Computed values

Formula, Case, Theory, Remark, Result
amorphous Al2O3 surface with an OH density of 7.2 nm⁻², "reaction MoOF4 → MoOF3* + F* at a full inhibitor layer of bis(dimethylamino)dimethylsilane (bound by SiMe2(NMe2)2 + H* → SiC4H12N* + C2H7N; 1.8 per nm²), supercell area of 1.11 nm²", r²SCAN+rVV10, one patch of a glass that a learned potential made; the slab has a lower form, "Bader atomic charge of the Al atom taking part in the reaction, at the transition state 2.58 e; Bader atomic charge of the O atom taking part in the reaction, at the transition state -1.29 e; Bader atomic charge of the Mo atom taking part in the reaction, at the transition state 2.98 e; Bader atomic charge of the F atom taking part in the reaction, at the transition state -0.69 e"
otherwise clean (11-20)-oriented AlN surface, "reaction NH3(g) + H* → NH2* + H2(g) (exchange with a surface group; the molecule's H atom bonds to the surface group's H atom, and the rest of the molecule stays on the surface) at a surface Al atom, surface supercell of 1.07 nm²", r²SCAN+rVV10, -, Bader atomic charge Q(Al) of the reacting atom in the transition-state structure 2.45 e; Bader atomic charge Q(N) of the reacting atom in the transition-state structure -1.39 e